First-principles data

## C (Fd-3m), point defect Co_C, charge 0, spin 1/2, about C2v symmetry, nucleus: C with 3 C at 1.51 to 1.52 Å and 1 Co at 1.75 Å, 1.75 Å from the atom with the most spin, mean of 2 alike
PBEsol on HSE06 geometries results
isotropic ¹³C hyperfine coupling constant: -9.51 MHz
anisotropic ¹³C HFC A_aniso (A∥ = A_iso + 2A_aniso): -0.17 MHz
local spin population from Voronoi analysis: 0.002 electrons